Computed values

| Formula | Symmetry | System | Functional | Remark | Result |
|---|---|---|---|---|---|
| trigonal CSi7 | P3m1 | under 3 GPa | SCAN | - | density of states within about 0.2 eV of the Fermi level 0.084 states/eV per atom |
| orthorhombic ordered Cd0.375Zn0.625 | Pmm2 | under 12 GPa | GGA-PBEsol | - | density of states within about 0.2 eV of the Fermi level 0.224 states/eV per atom |
| orthorhombic AuPb4 | Ccce | orthorhombic Ccce starting geometry | AM05 | - | density of states within about 0.2 eV of the Fermi level 0.500 states/eV per atom |
| rhombohedral Ca2LaIrO6 | R-3 | - | GGA-PBE | - | density of states within about 0.2 eV of the Fermi level 0.398 states/eV per atom; spin polarisation near the Fermi level -91.42 %; largest spin moment on one atom 1.140 μB |
| cubic Fe4Co3Mn | Im-3m | - | GGA-PBEsol | - | density of states within about 0.2 eV of the Fermi level 0.708 states/eV per atom; spin polarisation near the Fermi level 18.97 %; shear modulus (Hill average) 107.2 GPa; Young's modulus (Hill average) 276.0 GPa; elastic constant C11 312.6 GPa; elastic constant C12 168.9 GPa |
| monoclinic ZrRu3Si2Ge2 | Pm | - | GGA-PBE | - | density of states within about 0.2 eV of the Fermi level 0.468 states/eV per atom |
| hexagonal InAl3C3 | P-6m2 | uniaxial strain ∥ [0001]: -1% | r²SCAN | - | density of states within about 0.2 eV of the Fermi level 0.192 states/eV per atom |
| CrB-type YSi | Cmcm | - | LDA (VWN) | - | density of states within about 0.2 eV of the Fermi level 0.547 states/eV per atom; mean Fermi velocity 4.240 10⁵ m/s |
| monoclinic TiSSe | P2/m | - | r²SCAN+D3(BJ) | doubtful | density of states within about 0.2 eV of the Fermi level 0.133 states/eV per atom |
| tetragonal Pb2CoZnO4 | P4/mmm | - | revTPSS | - | density of states within about 0.2 eV of the Fermi level 0.417 states/eV per atom; spin polarisation near the Fermi level -61.48 %; largest spin moment on one atom 1.709 μB |
| hexagonal NbMoS4 | P-6m2 | - | GFN1-xTB (tight binding) | doubtful: it relaxed to a cell whose proportions differ from the given one's by over 8% | density of states within about 0.2 eV of the Fermi level 0.744 states/eV per atom |
| MoN | P63/mmc | - | DFT-LDA | - | density of states within about 0.2 eV of the Fermi level 0.400 states/eV per atom |